[r2SCAN] BaMgIrIn₂ [P4/mmm]: quadrupole coupling size (Mg) = 22.9 MHz, highest NQR line (Mg) = 6.88 MHz, field gradient Vzz (In) = -34.9 ×10²¹ V/m², field gradient's asymmetry (In) = 0.31, quadrupole coupling size (In) = 651 MHz, highest NQR line (In) = 108 MHz
[r2SCAN] Ni₂Cu₂Zn₃ [Cmmm]: quadrupole coupling size (Cu) = 10.6 MHz, highest NQR line (Cu) = 5.29 MHz
[r2SCAN] CuGaAl₄ [I4₁/amd]: quadrupole coupling size (Ga) = 0.701 MHz, highest NQR line (Ga) = 0.351 MHz, field gradient Vzz (Al) = -1.36 ×10²¹ V/m², field gradient's asymmetry (Al) = 0.90, quadrupole coupling size (Al) = 4.81 MHz, highest NQR line (Al) = 1.29 MHz
[r2SCAN] BiMgO₃ [R3̄]: quadrupole coupling size (O) = 5.97 MHz, highest NQR line (O) = 1.77 MHz
[r2SCAN] LaGaSnGe [Pmmm]: quadrupole coupling size (Ga) = 23.4 MHz, highest NQR line (Ga) = 12.1 MHz, field gradient Vzz (Sn) = 16.0 ×10²¹ V/m², field gradient's asymmetry (Sn) = 0.66, field gradient Vzz (Ge) = 12.5 ×10²¹ V/m², field gradient's asymmetry (Ge) = 0.48
[r2SCAN] SrLaB₁₂ [P4/mmm]: quadrupole coupling size (La) = 0.742 MHz, highest NQR line (La) = 0.159 MHz
[r2SCAN] Sc₅GeS₄ [I4/m]: quadrupole coupling size (S) = 0.705 MHz, highest NQR line (S) = 0.391 MHz
[r2SCAN] CeCuOS [P4/nmm]: quadrupole coupling size (O) = 0.554 MHz, highest NQR line (O) = 0.159 MHz, field gradient Vzz (S) = -1.10 ×10²¹ V/m², field gradient's asymmetry (S) = 0.23, quadrupole coupling size (S) = 1.85 MHz, highest NQR line (S) = 0.933 MHz
[r2SCAN] Cs₃Cd₂PaO₆ [P3̄m1]: quadrupole coupling size (O) = 3.51 MHz, highest NQR line (O) = 1.04 MHz
[r²SCAN+rVV10] Nb2NiTe2Se4 [C2/m]: quadrupole coupling size (Nb) = 21.9 MHz, highest NQR line (Nb) = 3.40 MHz, field gradient Vzz (Te) = -14.6 ×10²¹ V/m², field gradient's asymmetry (Te) = 0.62
[r2SCAN] Bi₂OF₄ [C2/c]: quadrupole coupling size (O) = 0.959 MHz, highest NQR line (O) = 0.266 MHz
[r2SCAN] Mg₂HfNbN₄ [P2/m]: quadrupole coupling size (Nb) = 17.7 MHz, highest NQR line (Nb) = 2.91 MHz
[r2SCAN] La8PdIn2 [Immm]: quadrupole coupling size (In) = 68.1 MHz, highest NQR line (In) = 11.3 MHz
[r2SCAN] CrCo14Ni [P4/mmm]: quadrupole coupling size (Ni) = 3.44 MHz, highest NQR line (Ni) = 1.72 MHz
[r2SCAN] NbV₂Ga₂ [P4/mbm]: quadrupole coupling size (V) = 2.70 MHz, highest NQR line (V) = 0.528 MHz, field gradient Vzz (Ga) = 4.58 ×10²¹ V/m², field gradient's asymmetry (Ga) = 0.93, quadrupole coupling size (Ga) = 18.9 MHz, highest NQR line (Ga) = 10.8 MHz
[r2SCAN] FeWN₂ [P6₃/mmc]: quadrupole coupling size (N) = 0.228 MHz, highest NQR line (N) = 0.171 MHz